First-principles data

r2SCAN with HSE06 band edges run on barium copper tin sulfide BaCu2SnS4 (space group P3_121, no. 152), Ba-on-Cu antisite finished: (+/-) level relative to the valence band maximum = 1.25 eV, (+/-) level's depth below the conduction band minimum = 0.36 eV
HSE run on zinc beryllium telluride Zn3BeTe4 (space group P-43m, no. 215), (110) face, terminated by Te over 2 Zn, from the bulk band edges finished: ionisation energy = 5.60 eV